Calculations on thortveitite-type magnesium pyroarsenate [C2/m, No. 12] with GGA-PBEsol yield a hole effective mass (harmonic mean over directions) of 1.325 m₀.
Calculations on HfZr2SiO8 [Amm2] (on the lattice of HfZr2GeO8) with GGA-PBEsol yield a hole effective mass (harmonic mean over directions) of 2.498 m₀.
Calculations on chalcopyrite BeSiAs₂ [I4̄2d, No. 122] with GGA-PBEsol yield a hole effective mass (harmonic mean over directions) of 0.218 m₀.
With r2SCAN+rVV10, we obtain for Al₅InGa₂Sb₂As₆ [Pm, No. 6] (+1% axial strain in the [010] direction) a hole effective mass (harmonic mean over directions) of 0.304 m₀.
Calculations on Cd₃Hg₃Be₅ZnS₁₂ [P31m, No. 157] (-1.5% (0001) biaxial strain) with GGA-PBE yield a hole effective mass (harmonic mean over directions) of 0.390 m₀, an energy difference ΔE with respect to the unstrained lattice of 3.190 meV per atom and a direction-averaged in-plane stress σip (positive for tension) of -1.565 GPa.
With GGA-PBE, we obtain for SrPbTi₂O₆ [Imm2, No. 44] (-1.5% axial strain in the [001] direction) (remark: doubtful) a hole effective mass (harmonic mean over directions) of 1.429 m₀.
With PBE+D3(BJ), we obtain for SnCl₄ (stannic chloride) [P2/c, No. 13] (remark: doubtful) a hole effective mass (harmonic mean over directions) of 2.012 m₀.
Calculations on Li₆MnCl₈ [Fm3̄m, No. 225] with GGA-PBE (remark: doubtful) yield a hole effective mass (harmonic mean over directions) of 2.198 m₀.
With LDA, we obtain for K₂MnF₄ (potassium tetrafluoromanganate(II)) [I4/mmm, No. 139] (remark: doubtful) a hole effective mass (harmonic mean over directions) of 6.215 m₀.
With r2SCAN+rVV10, we obtain for SbFeO₃ [R3m, No. 160] a hole effective mass (harmonic mean over directions) of 1.416 m₀ and a largest local magnetic moment (spin contribution) of 3.974 μB.
With rVV10, we obtain for SnO (stannous oxide) [Pmn2₁, No. 31] (-3% (010) biaxial strain) a hole effective mass (harmonic mean over directions) of 0.921 m₀, an energy difference ΔE with respect to the unstrained lattice of 9.187 meV per atom and a direction-averaged in-plane stress σip (positive for tension) of -2.512 GPa.
With GGA-PBE, we obtain for ordered Sn₀.₂₅Si₀.₇₅O₂ [P3m1, No. 156] a hole effective mass (harmonic mean over directions) of 2.184 m₀.
With GGA-PBE, we obtain for ZnSiN₂ (zinc silicon nitride) [P3m1, No. 156] a hole effective mass (harmonic mean over directions) of 0.652 m₀.
Calculations on CdIn₂Se₄ (cadmium indium selenide) [I4̄, No. 82] (using the ZnIn₂Se₄ cell parameters) with GGA-PBE yield a hole effective mass (harmonic mean over directions) of 0.211 m₀.
Calculations on CaAl₂HfO₆ [Imm2, No. 44] (uniaxially strained by +2.4% along [100], zero transverse strain) with GGA-PBEsol yield a hole effective mass (harmonic mean over directions) of 1.232 m₀, an energy difference ΔE with respect to the unstrained lattice of 5.147 meV per atom and a uniaxial stress (tension positive) of 7.275 GPa.
Calculations on ScInN2 [C2/m] with GGA-PBEsol yield a hole effective mass (harmonic mean over directions) of 0.526 m₀.